Computed values

HSE06 at r2SCAN's lattice gives a pair made of a P-on-In antisite and a Be-on-In substitution ($\mathrm{P_{In}}$–$\mathrm{Be_{In}}$) in InP (defect charge +1, Cs point symmetry) (remark: further local modes may be missing; the cell may be too small) a mean distance from Be to 3 P neighbours (for the defect's Be, 64-site cell, one k-point) of 2.241 Å and a mean distance from P to 4 P neighbours (for the defect's P, 64-site cell, one k-point) of 2.272 Å.